Calculated properties

When the reaction [C4H9O3P]H* + HfI4 → [C4H9O3P]HfI3* + HI at a full inhibitor layer of butylphosphonic acid (bound by BuPO3H2 + OH* → PC4H10O3* + H2O; 3.3 per nm²), less one molecule per cell, on amorphous HfO2 film surface with an areal OH density of 6.7/nm² (lateral cell area 1.19 nm², under 10 Pa of gas) is calculated with transition-state theory on optB88-vdW//r2SCAN+rVV10 (remark: not checked against measurements; one patch of a glass that a learned potential made; with estimated vibrations), the log10 of the net turnover frequency in s⁻¹ at 150 °C, neglecting competing reactions is 2.6, the log10 of the net turnover frequency in s⁻¹ at 250 °C, neglecting competing reactions is 3.9 and the log10 of the net turnover frequency in s⁻¹ at 350 °C, neglecting competing reactions is 3.7.
We ran transition-state theory on ωB97M-V//r2SCAN+rVV10 on the reaction N-H* + Ru(cymene)(chd) → N-Ru(chd)(cymene·H)* (Ru(cymene)(chd) = (1,3-cyclohexadiene)(p-cymene)ruthenium) on amorphous Si3N4 with surface densities of 4.3 NH2 and 4.3 NH per nm² (lateral cell area 1.16 nm², under 10 Pa of gas) (remark: r2SCAN+rVV10 missed its lab check on sticking probabilities; a lower path may exist; crowded by its periodic images; its edge-sharing tetrahedra may be unusually reactive; one patch of a glass that a learned potential made; the product can fall back, so it assumes a further step that takes 1 s; the saddle may be that of another motion; the slab has a lower form; with estimated vibrations) and found that its log10 of the net turnover frequency in s⁻¹ at 150 °C, neglecting competing reactions is -22.3, its log10 of the net turnover frequency in s⁻¹ at 250 °C, neglecting competing reactions is -20.9, its log10 of the net turnover frequency in s⁻¹ at 350 °C, neglecting competing reactions is -19.9 and its log10 of the net turnover frequency in s⁻¹ at 450 °C, neglecting competing reactions is -19.2.
When the reaction SiMe2(NMe2)2 → SiMe2(NMe2)* + NMe2* (SiMe2(NMe2)2 = bis(dimethylamino)dimethylsilane) on bare Ru(0001) (1.01 nm² cell, gas at 10 Pa) is calculated with transition-state theory on r2SCAN+rVV10 (remark: this method missed its lab check on sticking probabilities; the product can fall back, so it assumes a further step that takes 1 s; with estimated vibrations), the log10 of the net turnover frequency in s⁻¹ at 150 °C, neglecting competing reactions is 3.7, the log10 of the net turnover frequency in s⁻¹ at 250 °C, neglecting competing reactions is 2.9, the log10 of the net turnover frequency in s⁻¹ at 350 °C, neglecting competing reactions is 2.0 and the log10 of the net turnover frequency in s⁻¹ at 450 °C, neglecting competing reactions is -0.4.
When the reaction O-H* + Ru(EtCp)2 → O-Ru(EtCp)* + EtCpH (Ru(EtCp)2 = bis(ethylcyclopentadienyl)ruthenium) at a full inhibitor layer of 1,2,4-triazole (bound by triazole + OH* → C2H2N3* + H2O; 3.4 per nm²), less one molecule per cell, on amorphous SiO2 film surface with an areal OH density of 4.1/nm² (lateral cell area 1.45 nm², under 10 Pa of gas) is calculated with transition-state theory on HSE06-D3(BJ)//r2SCAN+rVV10 (remark: not checked against measurements; one patch of a glass that a learned potential made; the slab has a lower form; with estimated vibrations), the log10 of the net turnover frequency in s⁻¹ at 150 °C, neglecting competing reactions is -21.9, the log10 of the net turnover frequency in s⁻¹ at 250 °C, neglecting competing reactions is -18.3 and the log10 of the net turnover frequency in s⁻¹ at 350 °C, neglecting competing reactions is -15.9.